DFT-PBEsol predicts that LaSi2TaO8 (I-4m2) (remark: without LO-TO splitting) has a maximum zone-center phonon frequency (no LO-TO splitting) of 1033 1/cm.
DFT-PBEsol predicts that neutral oxygen at an interstitial site (O_i) in rock-salt NZr (supercell size: 32 atoms) has a density of states within about 0.4 eV of the Fermi energy of 0.320 states/eV per atom.
DFT-PBE gives a gallium-for-nickel substitution (GaNi) (site 3 of 3) in orthorhombic Co4Fe3Ni5 (No. 47) (10% Ga-doped) a density of states within about 0.4 eV of the Fermi energy of 0.898 states/eV per atom, a spin polarization ratio near the Fermi energy of -51.79 %, a net spin magnetic moment per cell of 33.8 Bohr magnetons and a maximum local spin moment of 2.722 Bohr magnetons.
r2SCAN+rVV10 predicts that the (0 0 1) surface plane of monoclinic Cr2S4Ti (No. 12) (film thickness 10.6 Å) has a net spin moment of 0.8 μB/atom.
DFT-PBE predicts that a zinc-for-copper substitution (ZnCu) in cubic Be2Cu (No. 227) (1 out of 8) has a density of states within about 0.4 eV of the Fermi energy of 0.166 states/eV per atom.
DFT-PBE gives a neutral cesium vacancy (VCs) in trigonal Cs2F6Nb (No. 164) (supercell size: 27 atoms) an average outward displacement of the defect's nearest neighbors of 0.075 Å and a max. displacement of host atoms of 0.291 Å.
revPBE+D3(BJ) predicts that a sheet of Ga2TeSe (remark: doubtful: it includes the strain energy of another functional's geometry) has an enthalpy of mixing from the two-dimensional end members GaSe and GaTe of the same structure type of 8.026 meV per atom.
PBE+D3(BJ) predicts that a neutral Ta vacancy in 2H-TaS2 (P63/mmc) (24-atom cell) (remark: doubtful) has a density of states within about 0.4 eV of the Fermi energy of 0.590 states/eV per atom.